{"formula": "clean TiN(100)", "case": "surface Ti atom (bonded to 5 N, and to O of the adsorbate; 0.1 Å below the adsorbate-free surface's top heavy atom; one of 4 alike) beside the adsorbed product of the step CCTBA → CO* + C11H10Co2O5* (CCTBA dissociates at its Co-C bond), surface coverage 0.86 nm⁻²", "xc": "PBEsol ΔSCF on r²SCAN+rVV10 geometries", "remark": "its lab check passed, but had no case like this; the product may have lower forms", "Ti 2p3/2 relative binding energy (substrate line set to zero) [eV]": 0.23}
{"formula": "clean rutile TiO2(110)", "case": "surface Ti atom (bonded to 5 O, and to C of the adsorbate; 0.9 Å below the adsorbate-free surface's top heavy atom) beside the adsorbed product of the step ZnEt2 → ZnEt* + Et*, surface coverage 0.87 nm⁻²", "xc": "HSE06 ΔSCF on r²SCAN+rVV10 geometries", "remark": "its lab check passed, but had no case like this; the product may have lower forms; less sure, as electrons probably drifted into a level that the hole pulls down; less sure for a transition metal in a compound", "Ti 2p3/2 relative binding energy (substrate line set to zero) [eV]": -0.78}